Computed values

At the rev-vdW-DF2 level, the reaction cyclo[SiSiSi]* → SiSiSi* on Ru(0001) (remark: this method missed its lab check; an adsorbate's atoms are at most weakly bonded to each other) shows an activation barrier from the adsorbed reactant of 0.37 eV.

At the r²SCAN+rVV10 level, charge-compensated Y-doped tetragonal Hf₀.₅Zr₀.₅O₂ (P42/nmc) with Y on 6.25% of cation sites and vacancies on 1.56% of O sites (coherent with the (001) plane of the polar phase at -3% biaxial strain, in its own most stable orientation, one SQS supercell (Hf₁₅Zr₁₅Y₂O₆₃)) (remark: this method missed its lab check) shows an energy relative to the polar Pca21 film of -10.6 meV per formula unit.

According to r2SCAN, Ga migration by the interstitial mechanism in α-Al2O3 (R-3c) (path: the lowest for long-range travel, charge +3) (remark: a rival form or path lies close; not checked against measurements) has a migration volume (positive if pressure raises the barrier) of 6.7 Å³, a slope of the migration barrier with tensile biaxial strain in the (001) plane of 54 meV/%, a slope of the migration barrier with tensile strain under uniaxial stress along [100] (minimum over orientations) of -15 meV/% and a slope of the migration barrier with tensile strain under uniaxial stress along [100] (maximum over orientations) of 61 meV/%.

According to r²SCAN on PBEsol geometries, O atoms randomly occupying interstitial sites in IrSi (Pnma) (3.0 for every 100 atomic sites of the perfect crystal) has a density of states at the Fermi level of 0.28 states/(eV atom).

At the r²SCAN with half a core hole level, an O atom (neighbours In at 2.01 Å (which has 6 O), In at 2.05 Å (6 O), In at 2.22 Å (5 O)) in a-In–Ga–Zn–O with cation ratio In:Ga:Zn = 10:1:1 (quenched, defect-free, sample ID 4, 1 eV broadening applied, energy calibrant: measured ZnO peak) (remark: such values missed their lab check; a learned potential made the glass) shows an onset of the O K-edge absorption (where the cross-section reaches 0.25 Mb) of 531.17 eV, a centroid of the O K-edge absorption (over 528 to 548 eV) of 538.34 eV, a peak energy of the O K-edge absorption (1st of 3 peaks) of 533.8 eV, a peak energy of the O K-edge absorption (2nd of 3 peaks) of 536.5 eV and a peak energy of the O K-edge absorption (3rd of 3 peaks) of 541.0 eV.

At the rev-vdW-DF2 level, NbCp2 adsorbed on Si-terminated NbSi2(10-12) (remark: this method missed its lab check) shows a formation energy (against Nb(s), CH4(g) and H2(g)) of 9.50 eV.

According to PBEsol (partly with r²SCAN force constants) + T-matrix and Boltzmann transport, Ag on Si's site in diamond cubic Si (Fd-3m) (charge +1, no free-carrier scattering, 1e20 defects/cm³) (remark: the same calculation in r2SCAN missed its lab check on dopants that give free carriers; may not be converged in the phonon mesh; rough, as its electronic state depends on the k-points; the force constants are rough; sensitive to a small gap between the defect's levels) has a lattice thermal conductivity at 200 K of 45.9 W/(m K), a lattice thermal conductivity at 400 K of 29.8 W/(m K) and a lattice thermal conductivity at 600 K of 22.7 W/(m K).

At the r²SCAN on r²SCAN+rVV10 geometries level, an O atom (bonded to H and C, and to Ni of the surface) of intact adsorbed acetic acid on bare NiSi (010) substrate (Pnma axes, b < a, c) (θ = 0.89 nm⁻²) (remark: the thin slab distorts; the surface is metastable, as it has a lower form; at best metastable, as a reacted form is lower) shows a Bader charge of O (ground state) of -1.16 e, a Bader charge of O (with the core hole, counting its charge) of -0.77 e and an adsorbate's gain of Bader electrons with the core hole (which overstates the charge transfer) of 0.45.

At the r2SCAN level, an O atom (neighbours Ga at 1.87 Å (which has 4 O), Zn at 2.12 Å (5 O), In at 2.19 Å (5 O), In at 2.33 Å (5 O); 2.49 Å from the defect) at interstitial H (charge -1; as H on metal; nearest metals In at 1.9 Å, In at 2.0 Å, Ga at 2.7 Å, Ga at 2.8 Å and Zn at 3.0 Å) in amorphous InGaZnO4 (cooled at 3 K/ps) (remark: such values missed their lab check; a learned potential made the glass; usually not the lowest form at this charge; the sign means little, as η is near 1) shows a quadrupole coupling C_Q of ¹⁷O of 3.27 MHz and a field-gradient asymmetry η of 0.94.

At the rev-vdW-DF2//r²SCAN+rVV10 level, the reaction Ru(chd)(CO)3 → C9H7O3Ru* + H* (by C-H scission, on the surface's metal atoms; Ru(chd)(CO)3 = tricarbonyl(1,3-cyclohexadiene)ruthenium) at a full inhibitor layer of pyridine (bound by pyridine → C5H4N* + ½ H2; 4.5 per nm²) on bare TiN(100) (1.78 nm² cell) (remark: not checked against measurements; from a constrained structure, not a true saddle) shows a transition-state energy (relative to the separated reactants) of 3.22 eV and a shift of the transition-state energy by the inhibitor (inhibited less uninhibited surface, each at its best site) of 3.08 eV.

According to LDA + Kubo-Greenwood on PBEsol geometries, a random distribution of Si on the Rh sublattice of Rh (Fm3̄m) (5.8 defects per 100 lattice sites, static lattice, directionally averaged) (remark: not checked against measurements) has a residual resistivity of 21.1 μΩ cm and a residual resistivity per defect concentration of 3.7 μΩ cm per % of sites.

According to r²SCAN ΔSCF on r²SCAN+rVV10 geometries, an F atom (bonded to Si of the surface; F-surface Si 1.65 Å) of reacted XeF2 (split into Xe (with no bond to the surface) and 2 × F (on Si)) on NH₂/NH-terminated a-Si₃N₄ (4.3 NH₂ nm⁻², 4.3 NH nm⁻²) (θ = 0.86 nm⁻²) (remark: not checked against measurements; one small patch, and a learned potential made the glass; the surface is metastable, as it has a lower form; other products may be lower) has a core-level F 1s binding-energy shift (relative to F bonded to Xe in gaseous XeF2) of -2.20 eV, an initial-state part of the F 1s shift (relative to F bonded to Xe in gaseous XeF2) of -1.67 eV and a final-state (screening) part of the F 1s shift (relative to F bonded to Xe in gaseous XeF2) of -0.53 eV.